Relaxed structures from a DFT study of the reaction O-H* + O-La(iPrCp)2* → (O)2La(iPrCp)* + iPrCpH (later ligand exchange; following O-H* + La(iPrCp)3 → O-La(iPrCp)2* + iPrCpH; the grafted La is bonded to one O and two OH of the surface) on hydroxylated hexagonal La2O3(0001), with 10.0 OH per nm²

They can include metastable forms and reference structures, such as a clean host or a free molecule. Learned potentials proposed many of the starting structures, and made any amorphous part.

A slab (C16H33La37O60), relaxed in r2SCAN+rVV10 with the first 45 atoms held:
146
Lattice="11.7859 0 0 -5.893 10.2069 0 0 0 30" pbc="T T F"
O 1.963 1.134 6
O 5.891 1.134 6
O 9.82 1.134 6
O -0.001 4.536 6
O 3.927 4.536 6
O 7.856 4.536 6
O -1.966 7.938 6
O 1.963 7.938 6
O 5.891 7.938 6
La -0.001 2.267 6.603
La 3.928 2.267 6.603
La 7.856 2.267 6.603
La -1.965 5.67 6.603
La 1.963 5.67 6.603
La 5.892 5.67 6.603
La -3.93 9.072 6.603
La -0.001 9.072 6.603
La 3.928 9.072 6.603
O 3.926 0 8.106
O 7.855 0 8.106
O 11.784 0 8.106
O 1.962 3.402 8.106
O 5.891 3.402 8.106
O 9.82 3.402 8.106
O -0.002 6.805 8.106
O 3.926 6.805 8.106
O 7.855 6.805 8.106
La 1.96 1.131 9.585
La 5.888 1.131 9.585
La 9.817 1.131 9.585
La -0.005 4.533 9.585
La 3.924 4.533 9.585
La 7.853 4.533 9.585
La -1.969 7.936 9.585
La 1.96 7.936 9.585
La 5.888 7.936 9.585
O -0.004 2.265 10.241
O 3.924 2.265 10.241
O 7.853 2.265 10.241
O -1.968 5.668 10.241
O 1.96 5.668 10.241
O 5.889 5.668 10.241
O -3.933 9.07 10.241
O -0.004 9.07 10.241
O 3.924 9.07 10.241
O 5.883 1.025 12.004
O 1.898 1.179 12.028
O 9.881 1.19 12.045
O 5.88 7.952 11.957
O 3.993 4.557 12.1
O 7.786 4.579 12.084
O 1.936 7.889 12.149
O -0.004 4.566 12.219
O -1.922 7.873 12.178
La 3.927 2.202 12.671
La 7.838 2.215 12.685
La 5.885 5.796 12.736
La -3.995 9.113 12.718
La 0.01 9.058 12.678
La 3.978 9.123 12.747
La -0.003 2.255 12.795
La -2.051 5.599 12.771
La 2.051 5.618 12.753
O 5.938 9.997 14.199
O 5.856 2.693 14.256
O 2.579 3.16 14.328
O 9.163 3.275 14.321
O -4.064 7.228 14.307
O 4.095 7.237 14.284
O 3.58 0.085 14.426
O 8.13 0.238 14.394
H 5.91 3.591 14.674
O 1.77 5.753 15.118
O 0.009 8.65 15.05
O 5.902 5.14 15.205
O -1.683 5.863 15.206
O -0.049 2.51 15.329
La 1.913 1.366 15.719
La -2.177 8.066 15.725
La 5.909 0.729 15.815
La 9.745 1.435 15.771
La 5.865 7.802 15.762
La 3.734 4.547 15.861
La 8.085 4.662 15.882
La 2.133 7.95 15.888
La 0.049 4.796 16.383
O 4.198 2.212 16.741
O 7.513 2.354 16.74
O 4.225 9.406 16.713
O -4.194 9.465 16.909
O 4.007 6.573 17.21
O 7.828 6.708 17.236
O 1.894 3.494 17.383
O -1.894 3.626 17.399
O 0.582 6.887 17.482
O 1.412 9.744 17.525
O -1.384 9.542 17.616
H 4.048 2.2 17.691
H 7.656 2.198 17.682
H -4.183 8.938 17.714
H 4.031 9.344 17.661
H -2.243 9.886 17.885
H 3.904 6.756 18.149
H 2.045 10.195 18.114
H 7.887 6.654 18.195
H 2.041 3.486 18.333
H 9.655 3.501 18.322
H -2.121 5.702 18.941
H 5.695 1.788 19.016
La 0.137 8.309 19.071
H 7.655 3.459 19.161
H 9.629 1.622 19.306
H -0.072 4.244 19.497
H 1.944 5.671 19.536
H 4.646 9.323 19.512
C 9.085 0.795 19.75
C -1.777 6.286 19.785
C 3.676 9.672 19.848
H -3.227 7.991 19.896
C 5.606 1.906 20.101
H 4.962 2.768 20.305
C 7.612 3.403 20.254
C -2.343 7.489 20.273
H 2.298 4.143 20.369
C 0.199 4.729 20.448
C 1.694 5.056 20.407
C 7.869 0.881 20.468
H 5.108 1.016 20.497
H 8.622 3.543 20.642
H 7.012 4.253 20.588
C -0.655 5.963 20.581
C 2.759 8.928 20.611
C 6.999 2.086 20.72
H 2.896 7.909 20.955
C 1.714 9.805 20.999
H 1.993 5.592 21.311
H 0.486 2.808 21.438
C -1.574 7.911 21.376
H -1.144 3.464 21.612
C -0.087 3.729 21.573
C -0.529 6.977 21.56
H 0.918 9.57 21.697
H 6.859 2.166 21.807
H -1.761 8.784 21.987
H 0.219 7.02 22.341
H 0.183 4.161 22.539

A slab (C16H33La37O60), relaxed in r2SCAN+rVV10 with the first 45 atoms held:
146
Lattice="11.7859 0 0 -5.893 10.2069 0 0 0 30" pbc="T T F"
O 1.963 1.134 6
O 5.891 1.134 6
O 9.82 1.134 6
O -0.001 4.536 6
O 3.927 4.536 6
O 7.856 4.536 6
O -1.966 7.938 6
O 1.963 7.938 6
O 5.891 7.938 6
La -0.001 2.267 6.603
La 3.928 2.267 6.603
La 7.856 2.267 6.603
La -1.965 5.67 6.603
La 1.963 5.67 6.603
La 5.892 5.67 6.603
La -3.93 9.072 6.603
La -0.001 9.072 6.603
La 3.928 9.072 6.603
O 3.926 0 8.106
O 7.855 0 8.106
O 11.784 0 8.106
O 1.962 3.402 8.106
O 5.891 3.402 8.106
O 9.82 3.402 8.106
O -0.002 6.805 8.106
O 3.926 6.805 8.106
O 7.855 6.805 8.106
La 1.96 1.131 9.585
La 5.888 1.131 9.585
La 9.817 1.131 9.585
La -0.005 4.533 9.585
La 3.924 4.533 9.585
La 7.853 4.533 9.585
La -1.969 7.936 9.585
La 1.96 7.936 9.585
La 5.888 7.936 9.585
O -0.004 2.265 10.241
O 3.924 2.265 10.241
O 7.853 2.265 10.241
O -1.968 5.668 10.241
O 1.96 5.668 10.241
O 5.889 5.668 10.241
O -3.933 9.07 10.241
O -0.004 9.07 10.241
O 3.924 9.07 10.241
O 5.883 1.027 12.003
O 1.898 1.179 12.027
O 9.88 1.191 12.046
O 5.88 7.951 11.956
O 3.993 4.555 12.099
O 7.788 4.58 12.084
O 1.936 7.891 12.15
O -0.006 4.564 12.223
O -1.921 7.873 12.179
La 3.927 2.202 12.671
La 7.838 2.216 12.687
La 5.885 5.795 12.734
La -3.995 9.113 12.717
La 0.009 9.06 12.678
La 3.98 9.123 12.746
La -0.002 2.252 12.799
La -2.051 5.6 12.772
La 2.052 5.618 12.751
O 5.942 9.994 14.19
O 5.855 2.694 14.256
O 2.575 3.157 14.329
O 9.159 3.275 14.33
O -4.061 7.227 14.305
O 4.093 7.232 14.277
O 3.58 0.084 14.428
O 8.124 0.247 14.399
H 5.911 3.591 14.675
O 1.766 5.749 15.113
O 0.007 8.65 15.05
O 5.903 5.141 15.205
O -1.686 5.865 15.213
O -0.054 2.502 15.337
La 1.914 1.367 15.723
La -2.178 8.07 15.725
La 5.913 0.731 15.817
La 9.734 1.438 15.784
La 5.864 7.801 15.756
La 3.733 4.547 15.86
La 8.082 4.669 15.886
La 2.132 7.945 15.881
La 0.047 4.791 16.378
O 4.201 2.214 16.743
O 4.228 9.401 16.7
O 7.501 2.372 16.757
O -4.191 9.468 16.911
O 4.008 6.571 17.205
O 7.811 6.714 17.235
O 1.896 3.498 17.382
O -1.905 3.62 17.417
O 0.59 6.876 17.479
O 1.416 9.737 17.513
H 4.037 9.323 17.648
O -1.376 9.547 17.617
H 4.066 2.202 17.696
H 7.634 2.287 17.709
H -4.192 8.944 17.718
H -2.239 9.883 17.884
H 3.875 6.785 18.134
H 2.061 10.17 18.104
H 7.857 6.677 18.195
H 2.046 3.499 18.331
H 9.708 3.481 18.353
H -2.169 5.765 18.882
H 5.86 1.577 18.955
La 0.147 8.298 19.066
H 9.902 1.235 19.161
H -0.037 4.345 19.286
H 4.651 8.851 19.545
C 9.288 0.491 19.661
C -1.808 6.312 19.744
H 7.904 2.794 19.799
H 2.023 5.583 19.802
H -3.212 8.049 19.924
C 3.732 9.335 19.857
C 5.919 1.985 19.968
H 5.43 2.964 19.979
C 8.081 0.755 20.347
C 0.113 4.675 20.324
C -2.34 7.512 20.276
C 7.373 2.078 20.448
H 2.156 3.936 20.452
C 1.612 4.883 20.536
C -0.684 5.938 20.513
H 5.35 1.322 20.628
C 2.734 8.751 20.658
H 0.115 2.615 21.047
H -1.477 3.381 21.047
C 1.783 9.76 20.968
H 2.754 7.75 21.07
C -0.415 3.554 21.225
C -1.545 7.882 21.38
H 1.815 5.274 21.535
C -0.521 6.917 21.523
H 0.955 9.651 21.66
C 7.413 2.638 21.874
H 6.958 3.631 21.923
H -1.7 8.741 22.018
H 8.437 2.708 22.24
H -0.296 3.823 22.278
H 0.238 6.92 22.294
H 6.865 1.977 22.549

A slab (C16H33La37O60), relaxed in r2SCAN+rVV10 with the first 45 atoms held:
146
Lattice="11.7859 0 0 -5.893 10.2069 0 0 0 30" pbc="T T F"
O 1.963 1.134 6
O 5.891 1.134 6
O 9.82 1.134 6
O -0.001 4.536 6
O 3.927 4.536 6
O 7.856 4.536 6
O -1.966 7.938 6
O 1.963 7.938 6
O 5.891 7.938 6
La -0.001 2.267 6.603
La 3.928 2.267 6.603
La 7.856 2.267 6.603
La -1.965 5.67 6.603
La 1.963 5.67 6.603
La 5.892 5.67 6.603
La -3.93 9.072 6.603
La -0.001 9.072 6.603
La 3.928 9.072 6.603
O 3.926 0 8.106
O 7.855 0 8.106
O 11.784 0 8.106
O 1.962 3.402 8.106
O 5.891 3.402 8.106
O 9.82 3.402 8.106
O -0.002 6.805 8.106
O 3.926 6.805 8.106
O 7.855 6.805 8.106
La 1.96 1.131 9.585
La 5.888 1.131 9.585
La 9.817 1.131 9.585
La -0.005 4.533 9.585
La 3.924 4.533 9.585
La 7.853 4.533 9.585
La -1.969 7.936 9.585
La 1.96 7.936 9.585
La 5.888 7.936 9.585
O -0.004 2.265 10.241
O 3.924 2.265 10.241
O 7.853 2.265 10.241
O -1.968 5.668 10.241
O 1.96 5.668 10.241
O 5.889 5.668 10.241
O -3.933 9.07 10.241
O -0.004 9.07 10.241
O 3.924 9.07 10.241
O 5.884 1.026 12.005
O 1.893 1.177 12.025
O 9.882 1.192 12.041
O 5.881 7.954 11.958
O 3.99 4.556 12.104
O 7.786 4.581 12.086
O -0.006 4.561 12.215
O -1.92 7.872 12.169
O 1.939 7.892 12.152
La 3.921 2.197 12.668
La 7.842 2.216 12.689
La 2.045 5.617 12.748
La 5.884 5.797 12.732
La -3.989 9.111 12.72
La 0.009 9.059 12.676
La 3.983 9.129 12.747
La -0.005 2.254 12.808
La -2.049 5.602 12.769
O 5.844 2.7 14.25
O 5.961 9.996 14.201
O 2.547 3.147 14.313
O 9.165 3.268 14.324
O -4.053 7.224 14.311
O 4.096 7.256 14.288
O 3.58 0.082 14.424
O 8.143 0.251 14.406
H 5.91 3.599 14.666
O 0.015 8.66 15.045
O 1.768 5.749 15.111
O 5.892 5.149 15.19
O -1.67 5.87 15.197
O -0.072 2.501 15.364
La 1.895 1.36 15.717
La -2.162 8.067 15.737
La 5.912 0.739 15.809
La 9.715 1.452 15.82
La 3.73 4.527 15.841
La 5.874 7.798 15.761
La 8.082 4.683 15.864
La 2.147 7.95 15.868
La 0.048 4.806 16.394
O 4.19 2.208 16.737
O 7.478 2.398 16.746
O 4.279 9.42 16.758
O -4.139 9.445 16.889
O 3.969 6.554 17.173
O 7.807 6.692 17.233
O 1.894 3.507 17.394
O -1.923 3.694 17.415
O 0.57 6.915 17.468
O 1.483 9.738 17.49
O -1.344 9.585 17.614
H 4.054 2.175 17.689
H 7.575 2.258 17.699
H -4.227 9.017 17.746
H 4.029 9.389 17.692
H -2.223 9.889 17.87
H 7.896 0.091 18.095
H 3.903 6.653 18.127
H 7.848 6.686 18.194
H 2.033 3.478 18.345
H 9.602 3.559 18.33
H 0.023 0.222 18.697
H -2.1 5.784 18.938
H 5.188 7.992 18.927
La 0.167 8.36 19.054
H 9.823 1.775 19.192
H -0.08 4.341 19.617
H 1.902 5.798 19.565
C 9.12 1.097 19.661
H 7.224 2.287 19.741
C 0.142 0.207 19.785
C -1.784 6.394 19.776
H -3.224 8.108 19.768
C 7.765 1.374 19.965
C 5.172 8.073 20.019
H -4.749 10.037 20.01
H 0.082 1.235 20.148
C -2.36 7.618 20.199
C 3.571 10.05 20.219
H 4.369 7.435 20.396
H 6.119 7.678 20.398
C 4.973 9.531 20.438
H 2.297 4.332 20.477
C 0.183 4.876 20.542
C 1.672 5.231 20.475
C -0.689 6.102 20.616
C 7.259 0.287 20.697
C 2.404 9.536 20.836
H 6.284 0.239 21.172
H 1.968 5.824 21.345
C -1.627 8.079 21.311
H 2.369 8.657 21.472
H 5.149 9.57 21.522
C -0.592 7.151 21.564
H 0.532 3.039 21.664
H -1.139 3.622 21.733
C -0.093 3.934 21.718
H -1.829 8.975 21.882
H 0.127 7.22 22.37
H 0.121 4.438 22.664

A slab (C16H33La37O60), relaxed in r2SCAN+rVV10 with the first 45 atoms held:
146
Lattice="11.7859 0 0 -5.893 10.2069 0 0 0 30" pbc="T T F"
O 1.963 1.134 6
O 5.892 1.134 6
O 9.82 1.134 6
O -0.001 4.536 6
O 3.927 4.536 6
O 7.856 4.536 6
O -1.966 7.938 6
O 1.963 7.938 6
O 5.892 7.938 6
La -0.001 2.267 6.603
La 3.928 2.267 6.603
La 7.856 2.267 6.603
La -1.965 5.67 6.603
La 1.963 5.67 6.603
La 5.892 5.67 6.603
La -3.93 9.072 6.603
La -0.001 9.072 6.603
La 3.928 9.072 6.603
O 3.926 0 8.106
O 7.855 0 8.106
O 11.784 0 8.106
O 1.962 3.402 8.106
O 5.891 3.402 8.106
O 9.82 3.402 8.106
O -0.002 6.805 8.106
O 3.926 6.805 8.106
O 7.855 6.805 8.106
La 1.96 1.131 9.585
La 5.888 1.131 9.585
La 9.817 1.131 9.585
La -0.005 4.533 9.585
La 3.924 4.533 9.585
La 7.853 4.533 9.585
La -1.969 7.936 9.585
La 1.96 7.936 9.585
La 5.888 7.936 9.585
O -0.004 2.265 10.241
O 3.924 2.265 10.241
O 7.853 2.265 10.241
O -1.968 5.668 10.241
O 1.96 5.668 10.241
O 5.889 5.668 10.241
O -3.933 9.07 10.241
O -0.004 9.07 10.241
O 3.924 9.07 10.241
O 5.869 1.046 12.008
O 1.892 1.15 12.033
O 9.89 1.186 12.046
O 5.884 7.936 11.963
O 3.967 4.569 12.123
O 7.772 4.57 12.072
O -1.893 7.872 12.12
O 1.948 7.918 12.124
O -0.001 4.561 12.259
La 3.894 2.212 12.676
La 7.844 2.219 12.69
La -2.068 5.624 12.742
La 5.886 5.782 12.73
La -3.944 9.06 12.729
La 0.008 9.078 12.676
La 3.987 9.12 12.747
La 0.005 2.252 12.795
La 2.037 5.658 12.756
O 5.816 2.751 14.223
O -5.675 9.864 14.247
O 2.395 3.171 14.294
O 9.162 3.284 14.341
O -4.013 7.117 14.308
O 4.062 7.334 14.326
O 3.629 0.078 14.394
O 8.129 0.276 14.386
H 5.888 3.632 14.674
O 0.071 8.678 15.037
O 1.772 5.838 15.14
O -1.621 5.866 15.101
O 5.852 5.177 15.204
O -0.142 2.325 15.358
La 1.862 1.199 15.636
La 5.906 7.81 15.734
La 5.898 0.777 15.797
La 3.678 4.535 15.832
La 8.075 4.765 15.806
La 9.56 1.452 15.899
La -1.989 7.995 15.893
La 2.132 8.032 15.968
La 0.036 4.6 16.104
O 4.034 2.173 16.654
O 7.364 2.572 16.712
O 4.341 9.459 16.731
O -4.068 9.407 16.944
O 3.989 6.575 17.17
O -3.859 6.708 17.325
O 0.032 6.943 17.293
O -1.896 3.678 17.358
O 1.588 9.999 17.428
O 1.887 3.766 17.468
H 3.896 2.202 17.606
H 7.432 2.331 17.643
H 3.992 9.411 17.629
H -4.069 8.788 17.683
O -1.273 9.647 17.655
H -2.122 10.054 17.862
H 4.059 6.507 18.126
H 0.065 6.788 18.242
H 9.642 3.69 18.286
H 7.944 6.505 18.265
H 1.993 3.685 18.419
H 5.59 2.804 18.627
H 2.176 6.483 18.972
H 4.288 8.177 18.986
H 7.221 4.409 19.065
La 0.501 9.607 19.308
C 5.578 2.209 19.531
H 8.573 2.362 19.536
H 3.494 1.399 19.589
H 9.776 0.304 19.813
C 1.926 7.09 19.834
H 8.717 4.821 19.932
H 5.58 10.023 19.933
C 4.477 1.483 20.038
C 7.762 4.289 20.008
C 4.183 8.365 20.06
C 4.574 9.82 20.308
C 7.977 2.81 20.352
H -0.098 6.32 20.393
H 6.19 7.603 20.442
C 2.76 8.057 20.444
C 6.651 2.094 20.453
H 4.915 6.373 20.563
C 0.722 7.006 20.576
H 7.168 4.769 20.79
C 5.161 7.418 20.768
C 4.862 0.905 21.262
H 4.564 10.052 21.376
C 6.199 1.282 21.518
H 9.774 3.172 21.509
C 8.803 2.687 21.628
C 0.809 7.919 21.647
C 2.059 8.567 21.562
H 4.239 0.302 21.908
H 8.978 1.644 21.892
H 5.114 7.561 21.85
H 2.429 9.309 22.256
H 6.765 1.015 22.397
H 0.055 8.09 22.403
H 8.283 3.164 22.462

A slab (C16H33La37O60), relaxed in r2SCAN+rVV10 with the first 45 atoms held:
146
Lattice="11.7859 0 0 -5.893 10.2069 0 0 0 30" pbc="T T F"
O 1.963 1.134 6
O 5.891 1.134 6
O 9.82 1.134 6
O -0.001 4.536 6
O 3.927 4.536 6
O 7.856 4.536 6
O -1.966 7.938 6
O 1.963 7.938 6
O 5.891 7.938 6
La -0.001 2.267 6.603
La 3.928 2.267 6.603
La 7.856 2.267 6.603
La -1.965 5.67 6.603
La 1.963 5.67 6.603
La 5.892 5.67 6.603
La -3.93 9.072 6.603
La -0.001 9.072 6.603
La 3.928 9.072 6.603
O 3.926 0 8.106
O 7.855 0 8.106
O 11.784 0 8.106
O 1.962 3.402 8.106
O 5.891 3.402 8.106
O 9.82 3.402 8.106
O -0.002 6.805 8.106
O 3.926 6.805 8.106
O 7.855 6.805 8.106
La 1.96 1.131 9.585
La 5.888 1.131 9.585
La 9.817 1.131 9.585
La -0.005 4.533 9.585
La 3.924 4.533 9.585
La 7.853 4.533 9.585
La -1.969 7.936 9.585
La 1.96 7.936 9.585
La 5.888 7.936 9.585
O -0.004 2.265 10.241
O 3.924 2.265 10.241
O 7.853 2.265 10.241
O -1.968 5.668 10.241
O 1.96 5.668 10.241
O 5.889 5.668 10.241
O -3.933 9.07 10.241
O -0.004 9.07 10.241
O 3.924 9.07 10.241
O 5.883 1.026 12.004
O 1.898 1.179 12.026
O 9.879 1.191 12.045
O 5.88 7.952 11.956
O 3.993 4.555 12.099
O 7.787 4.58 12.084
O 1.936 7.891 12.15
O -0.006 4.564 12.222
O -1.921 7.872 12.176
La 3.926 2.201 12.67
La 7.838 2.216 12.687
La 2.051 5.618 12.75
La 5.885 5.796 12.733
La -3.994 9.113 12.717
La 0.01 9.06 12.677
La 3.98 9.123 12.746
La -0.002 2.251 12.799
La -2.051 5.601 12.771
O 5.944 9.997 14.189
O 5.854 2.695 14.255
O 2.572 3.155 14.327
O 9.16 3.275 14.329
O -4.061 7.227 14.306
O 4.094 7.232 14.278
O 3.58 0.084 14.428
O 8.124 0.248 14.399
H 5.911 3.592 14.675
O 0.007 8.649 15.049
O 1.767 5.749 15.113
O 5.902 5.142 15.205
O -1.685 5.865 15.21
O -0.056 2.501 15.338
La 1.912 1.366 15.722
La -2.176 8.07 15.725
La 5.912 0.732 15.815
La 9.732 1.438 15.786
La 5.865 7.798 15.757
La 3.733 4.546 15.857
La 8.083 4.669 15.884
La 2.133 7.945 15.881
La 0.047 4.791 16.377
O 4.199 2.213 16.74
O 4.229 9.4 16.7
O 7.501 2.372 16.754
O -4.191 9.466 16.911
O 4.007 6.569 17.204
O 7.814 6.713 17.236
O 1.896 3.497 17.381
O -1.905 3.622 17.416
O 0.586 6.878 17.477
O 1.416 9.738 17.512
H 4.038 9.326 17.648
O -1.378 9.548 17.618
H 4.065 2.202 17.693
H 7.632 2.288 17.706
H -4.194 8.947 17.721
H -2.242 9.884 17.884
H 3.88 6.778 18.136
H 2.057 10.176 18.102
H 7.866 6.679 18.196
H 2.044 3.5 18.33
H 9.711 3.482 18.353
H 5.851 1.61 18.944
H -2.167 5.757 18.899
La 0.146 8.3 19.064
H 9.907 1.251 19.152
H -0.016 4.357 19.282
H 4.637 8.867 19.559
C 9.284 0.515 19.653
H 7.911 2.827 19.76
H 2.037 5.606 19.798
C -1.801 6.308 19.756
C 5.921 2.037 19.949
H 5.443 3.022 19.944
H -3.213 8.037 19.945
C 3.719 9.358 19.861
C 8.074 0.792 20.329
C 0.135 4.683 20.321
C -2.334 7.506 20.29
C 7.378 2.122 20.42
H 2.184 3.956 20.438
C 1.633 4.899 20.529
C -0.669 5.94 20.517
H 5.348 1.393 20.624
C 2.713 8.788 20.662
H 0.156 2.62 21.035
H -1.443 3.372 21.039
C 1.766 9.804 20.957
H 2.726 7.791 21.084
C -0.382 3.554 21.218
C -1.533 7.881 21.388
H 1.837 5.285 21.53
C -0.504 6.921 21.524
H 0.932 9.705 21.644
C 7.43 2.699 21.838
H 6.985 3.696 21.878
H -1.687 8.741 22.025
H 8.457 2.763 22.199
H -0.265 3.819 22.272
H 0.261 6.93 22.289
H 6.879 2.051 22.524

A slab (C8H21La37O60), relaxed in r2SCAN+rVV10 with the first 45 atoms held:
126
Lattice="11.7859 0 0 -5.893 10.2069 0 0 0 30" pbc="T T F"
O 1.963 1.134 6
O 5.891 1.134 6
O 9.82 1.134 6
O -0.001 4.536 6
O 3.927 4.536 6
O 7.856 4.536 6
O -1.966 7.938 6
O 1.963 7.938 6
O 5.891 7.938 6
La -0.001 2.267 6.603
La 3.928 2.267 6.603
La 7.856 2.267 6.603
La -1.965 5.67 6.603
La 1.963 5.67 6.603
La 5.892 5.67 6.603
La -3.93 9.072 6.603
La -0.001 9.072 6.603
La 3.928 9.072 6.603
O 3.926 0 8.106
O 7.855 0 8.106
O 11.784 0 8.106
O 1.962 3.402 8.106
O 5.891 3.402 8.106
O 9.82 3.402 8.106
O -0.002 6.805 8.106
O 3.926 6.805 8.106
O 7.855 6.805 8.106
La 1.96 1.131 9.585
La 5.888 1.131 9.585
La 9.817 1.131 9.585
La -0.005 4.533 9.585
La 3.924 4.533 9.585
La 7.853 4.533 9.585
La -1.969 7.936 9.585
La 1.96 7.936 9.585
La 5.888 7.936 9.585
O -0.004 2.265 10.241
O 3.924 2.265 10.241
O 7.853 2.265 10.241
O -1.968 5.668 10.241
O 1.96 5.668 10.241
O 5.889 5.668 10.241
O -3.933 9.07 10.241
O -0.004 9.07 10.241
O 3.924 9.07 10.241
O 5.898 1.033 11.994
O 1.889 1.187 12.045
O 9.882 1.178 12.049
O 5.878 7.954 11.959
O 4.004 4.564 12.092
O 7.789 4.566 12.101
O 1.924 7.873 12.142
O -0.002 4.569 12.22
O -1.946 7.886 12.169
La 3.941 2.201 12.683
La 7.849 2.208 12.688
La 5.896 5.801 12.746
La -4.003 9.118 12.723
La 0 9.064 12.665
La -0.007 2.269 12.787
La -2.051 5.609 12.764
La 2.061 5.612 12.754
La 3.958 9.101 12.754
O 5.892 2.651 14.273
O 2.648 3.216 14.343
O 9.221 3.221 14.321
O 4.064 7.207 14.333
O -4.115 7.267 14.284
O 5.81 9.943 14.273
O 3.596 0.14 14.397
O 8.206 0.138 14.43
H 5.914 3.547 14.692
O 0.02 8.662 14.993
O 1.736 5.786 15.131
O 5.929 5.124 15.209
O -1.725 5.83 15.164
O 0.049 2.488 15.302
La 9.853 1.36 15.69
La -2.162 8.074 15.739
La 2.032 1.413 15.786
La 5.892 7.845 15.766
La 5.878 0.705 15.884
La 3.749 4.623 15.858
La 8.098 4.604 15.892
La 2.073 7.952 15.878
La 0.014 4.778 16.337
O 7.595 2.272 16.729
O 4.289 2.345 16.791
O -4.342 9.479 16.851
O 4.09 9.476 16.969
O 7.86 6.666 17.176
O 3.958 6.644 17.274
O -1.862 3.576 17.424
O 1.895 3.561 17.399
O 0.272 6.939 17.38
O -1.47 9.584 17.442
H -3.755 9.389 17.615
H 4.125 2.123 17.713
H 7.724 2.174 17.678
O 1.421 9.732 17.709
H 2.367 9.943 17.734
H 4.274 9.047 17.809
H -3.855 6.868 18.113
H 3.917 6.58 18.233
H 2.113 3.511 18.333
H 9.775 3.432 18.362
La -0.233 8.439 18.881
H -2.287 5.658 19.178
H 1.793 6.061 19.395
H -0.046 4.472 19.623
C -1.933 6.335 19.946
H -3.524 7.908 20.049
H 2.38 4.661 20.303
C 1.686 5.508 20.334
C -2.569 7.521 20.383
C 0.241 5.036 20.522
C -0.722 6.186 20.656
H 1.996 6.145 21.167
C -1.752 8.109 21.37
C -0.613 7.287 21.539
H 0.786 3.216 21.597
C 0.139 4.089 21.722
H -0.887 3.744 21.857
H -1.972 9.012 21.925
H 0.184 7.458 22.251
H 0.437 4.604 22.638

A slab (C8H21La37O60), relaxed in r2SCAN+rVV10 with the first 45 atoms held:
126
Lattice="11.7859 0 0 -5.893 10.2069 0 0 0 30" pbc="T T F"
O 1.963 1.134 6
O 5.891 1.134 6
O 9.82 1.134 6
O -0.001 4.536 6
O 3.927 4.536 6
O 7.856 4.536 6
O -1.966 7.938 6
O 1.963 7.938 6
O 5.891 7.938 6
La -0.001 2.267 6.603
La 3.928 2.267 6.603
La 7.856 2.267 6.603
La -1.965 5.67 6.603
La 1.963 5.67 6.603
La 5.892 5.67 6.603
La -3.93 9.072 6.603
La -0.001 9.072 6.603
La 3.928 9.072 6.603
O 3.926 0 8.106
O 7.855 0 8.106
O 11.784 0 8.106
O 1.962 3.402 8.106
O 5.891 3.402 8.106
O 9.82 3.402 8.106
O -0.002 6.805 8.106
O 3.926 6.805 8.106
O 7.855 6.805 8.106
La 1.96 1.131 9.585
La 5.888 1.131 9.585
La 9.817 1.131 9.585
La -0.005 4.533 9.585
La 3.924 4.533 9.585
La 7.853 4.533 9.585
La -1.969 7.936 9.585
La 1.96 7.936 9.585
La 5.888 7.936 9.585
O -0.004 2.265 10.241
O 3.924 2.265 10.241
O 7.853 2.265 10.241
O -1.968 5.668 10.241
O 1.96 5.668 10.241
O 5.889 5.668 10.241
O -3.933 9.07 10.241
O -0.004 9.07 10.241
O 3.924 9.07 10.241
O 5.886 1.032 11.993
O 1.893 1.179 12.035
O 9.885 1.189 12.05
O 5.88 7.953 11.957
O 4.001 4.552 12.107
O 7.783 4.575 12.087
O -0.004 4.567 12.219
O -1.932 7.872 12.17
O 1.934 7.887 12.152
La 3.934 2.196 12.682
La 7.838 2.214 12.693
La 2.056 5.616 12.748
La 5.887 5.802 12.75
La -3.993 9.109 12.726
La 0.002 9.066 12.673
La 3.974 9.116 12.745
La -0.001 2.264 12.786
La -2.056 5.6 12.764
O 5.874 2.648 14.279
O 2.586 3.164 14.331
O 9.157 3.265 14.338
O -4.077 7.249 14.331
O 4.114 7.237 14.287
O 5.908 9.953 14.264
O 3.525 0.062 14.416
O 8.157 0.203 14.396
H 5.919 3.545 14.693
O -0.014 8.662 15.011
O 1.772 5.76 15.107
O 5.911 5.124 15.211
O -1.701 5.853 15.175
O -0.038 2.488 15.301
La 1.936 1.361 15.717
La -2.166 8.054 15.728
La 9.763 1.405 15.76
La 5.849 7.855 15.773
La 5.982 0.703 15.912
La 3.738 4.561 15.857
La 8.085 4.66 15.902
La 2.106 7.981 15.854
La 0.039 4.773 16.321
O 4.23 2.237 16.746
O 7.55 2.376 16.792
O 4.275 9.458 16.848
O -4.141 9.487 16.961
O 3.961 6.597 17.202
O 7.859 6.709 17.264
O 1.892 3.512 17.383
O -1.856 3.627 17.435
O 0.407 6.896 17.397
O 1.491 9.659 17.5
H 3.612 9.465 17.557
O -1.402 9.615 17.617
H 7.703 2.139 17.713
H 4.039 2.187 17.687
H -4.223 8.956 17.759
H -2.317 9.869 17.8
H 3.997 6.757 18.149
H -3.793 6.702 18.216
H 2.019 3.493 18.335
H 9.729 3.493 18.365
La 0.212 8.425 18.903
H -2.015 5.78 19.272
H 2.041 5.927 19.317
H 0.135 4.453 19.701
C -1.608 6.443 20.027
H -3.092 8.113 20.131
H 2.611 4.542 20.255
C 1.955 5.42 20.284
C -2.157 7.674 20.457
C 0.501 5.026 20.565
C -0.393 6.229 20.71
H 2.337 6.073 21.074
C -1.286 8.222 21.421
C -0.194 7.336 21.574
H 1.021 3.217 21.669
C 0.421 4.122 21.799
H -0.611 3.829 21.997
H -1.439 9.141 21.97
H 0.622 7.459 22.275
H 0.79 4.651 22.681
